Compound	Case	Functional	Remark	Result
gaseous GaCl3(OH2)⁺	doublet, cation of: aquatrichlorogallium	ωB97X-D3(BJ)	-	distance from the Ga centre to the nearest ligand Cl atom 2.071 Å; longest Ga(center)–Cl(ligand) distance 2.204 Å; internuclear separation R(Ga–O) 1.971 Å; smallest Cl–Ga–Cl bond angle 75 deg; largest ∠Cl–Ga–Cl 132 deg; θ_min(Cl–Ga–O) 104 deg
gaseous GaCl2(OH2)⁻	singlet, in loosely held pieces, anion of: aquadichlorogallium	ωB97X-D3(BJ)	-	closest Ga-Cl distance 2.378 Å; internuclear separation R(Ga–O) 4.389 Å
gaseous GaCl3(NHMe2)⁺	doublet, in loosely held pieces, cation of: trichloro(dimethylamine)gallium	ωB97X-D3(BJ)	-	closest Ga-Cl distance 2.074 Å; internuclear separation R(Ga–N) 4.010 Å
gaseous GaCl2(OSiMe3)	name: dichloro(trimethylsiloxo)gallium	ωB97X-D3(BJ)	-	distance from the Ga centre to the nearest ligand Cl atom 2.110 Å; longest Ga(center)–Cl(ligand) distance 2.121 Å; internuclear separation R(Ga–O) 1.746 Å; Cl–Ga–Cl angle 119 deg; θ_min(Cl–Ga–O) 120 deg; largest Cl–Ga–O bond angle 121 deg
gaseous GaCl3(OMe2)⁻	doublet, in loosely held pieces, anion of: trichloro(dimethyl ether)gallium	ωB97X-D3(BJ)	-	closest Ga-Cl distance 2.252 Å; internuclear separation R(Ga–O) 5.048 Å
gaseous GaCl3(C2H4)⁺	doublet, in loosely held pieces, cation of: trichloro(ethylene)gallium	ωB97X-D3(BJ)	DFT may falsely share the charge between the ion's pieces	closest Ga-Cl distance 2.066 Å; closest Ga-C distance 3.645 Å
gaseous GaCl2(OMe)	-	PBE0-D3(BJ)	-	shortest center-to-ligand Ga-Cl distance 2.100 Å; longest gallium-chlorine distance from centre to ligand 2.115 Å; coordination bond length Ga-O, central atom to ligand 1.749 Å; intrinsic atomic orbital charge on the central Ga 0.98 e; q(Ga) of the central atom from Bader analysis 1.71 e
gaseous GaCl3(py)⁺	doublet, cation of: trichloro(pyridine)gallium	ωB97X-D3(BJ)	-	distance from the Ga centre to the nearest ligand Cl atom 2.088 Å; longest Ga(center)–Cl(ligand) distance 2.231 Å; internuclear separation R(Ga–N) 1.950 Å; smallest Cl–Ga–Cl bond angle 73 deg; largest ∠Cl–Ga–Cl 124 deg; θ_min(Cl–Ga–N) 108 deg
gaseous GaCl3(NH3)⁻	doublet, in loosely held pieces, anion of: amminetrichlorogallium	ωB97X-D3(BJ)	-	closest Ga-Cl distance 2.252 Å; internuclear separation R(Ga–N) 3.874 Å